| compound | symmetry | system | functional | remark | result | measured |
|---|---|---|---|---|---|---|
| InGa5Al2N8 | C222, No. 21 | point defect Ga_Al (q = 0), vs. pure elements, 32 atoms/cell | SevenNet-l3i5 (machine-learned potential) | - | formation energy 1.9 eV | - |
| Ag9In5 | P3m1, No. 156 | point defect Al_In (site 2 of 5), x_Al = 20% | r²SCAN | - | lattice constant a 3.037 Å; lattice constant c 34.18 Å; mean distance from the doped site to its 9 nearest neighbours 2.943 Å; change in volume per atom -3.759 % | - |
| (11-20)-oriented MgCd2ZnS4 surface | R3m, No. 160 | 10.0 Å thick film | PBEsol | - | ionization energy 6.1 eV | - |
| NbMo2 | P-3m1 | (10-10) surface, 15.5 Å film | PET-MAD-S 1.6 (machine-learned potential) | - | surface energy 3.0 J/m2 | - |
| Mn2Pd3AgAu5 | Cm, No. 8 | - | HSE06 | doubtful: it includes the strain energy of another functional's geometry | formation energy -0.3 eV/atom | - |
| CaMg2Pd9 | P4/mmm, No. 123 | point defect Pt_Pd (site 3 of 4), 1 of 18 replaced | MACE-MPA-0 (machine-learned potential) | - | substitution energy -0.2 eV | - |
| (1 0 0)-oriented PdNi4 surface | I4/mmm, No. 139 | 8.9 Å thick film | PET-OMat-S (machine-learned potential) | - | surface energy 2.1 J/m2 | - |
| In2Al3P3As2 | Cm, No. 8 | - | HSE06 | - | calculated smallest direct gap 2.218 eV | - |
| Nb2Sn2S7Se | P3m1 | - | LDA | - | density of states within about 0.4 eV of the Fermi level 0.342 states/eV per atom | - |
| YCu2Sb2S2O4 | I4/mmm, No. 139 | point defect v_Sb (q = 0), vs. pure elements, 44 atoms/cell | rVV10 | - | formation energy 3.0 eV | - |
| YSc2Rh3 | P4/mmm, No. 123 | point defect v_Rh (q = 0) (13-fold site), vs. pure elements, 24 atoms/cell | PBEsol | - | formation energy 2.0 eV | - |
| ZrAuCu3Ni | R3m, No. 160 | - | PBEsol | - | energy of mixing from ZrAuCu4 and ZrAuNi4 in the F-43m structure -0.049 meV/atom | - |
| Sc5Cu2 | C2/c, No. 15 | point defect Cu_Sc (q = 0) (next to 2 Cu), supercell of 28 atoms, under copper-rich conditions | r²SCAN | - | formation energy 0.4 eV | - |
| Hf2TaSe6 | R-3, No. 148 | - | LDA | doubtful: it includes the strain energy of another functional's geometry | formation energy -1.1 eV/atom | - |
| BaCuSn | P63/mmc, No. 194 | point defect Sn_i (q = 0), 24-atom supercell | r2SCAN+SOC | doubtful: a label or description may not fit the structure that was computed | density of states within about 0.4 eV of the Fermi level 0.510 states/eV per atom | - |
| Zn2InAl2 | - | film, in (100) orientation,, ca. 10 Å thick, in the ordered crystal's own setting | HISS | doubtful | density of states within about 0.2 eV of the Fermi level 0.312 states/eV per atom | - |
| TiTa | P4/nmm, No. 129 | - | HSE06 | - | calculated band gap 0.0 eV | - |
| Ga4As3Sb | Cm | - | HSE06 | - | calculated widest gap near the Fermi level 0.313 eV; calculated gap between filled and empty levels 0.313 eV | GaAs0.75Sb0.25 (alloy, F-43m): band gap 1.08 eV (film, 300 K, photoemission) |
| Pb3SnS4 | Cmmm, No. 65 | point defect In_Pb (site 2 of 2), 1 of 12 replaced | r²SCAN | - | substitution energy 0.6 eV | - |
| SrPd2In | P63/mmc, No. 194 | - | GAM | doubtful: it includes the strain energy of another functional's geometry | formation energy -0.4 eV/atom | - |
| cadmium(II) sulfide (CdS) | Cm, No. 8 | point defect Hg_Cd (site 6 of 6), 1 of 18 replaced | LDA | doubtful: it includes the strain energy of another functional's geometry | substitution energy 0.9 eV | - |
| FeTi2O5 | Cmcm | (001) surface, 10.0 Å film | HSE06 | - | mean distance to the nearest neighbour 1.835 Å; distance between the film's outermost nuclei 9.079 Å; shortest distance between two atoms 1.678 Å | - |
| La3LuNi4Sn2 | Amm2, No. 38 | - | r²SCAN | - | density of states within about 0.4 eV of the Fermi level 0.656 states/eV per atom; energy of mixing from La2Ni2Sn and Lu2Ni2Sn in the P4/mbm structure 13.68 meV/atom | - |
| BaPdSn3 | I4mm, No. 107 | point defect Pd_Sn (q = 0) (8-fold site), 25-atom supercell | PBEsol | - | density of states within about 0.4 eV of the Fermi level 0.406 states/eV per atom | - |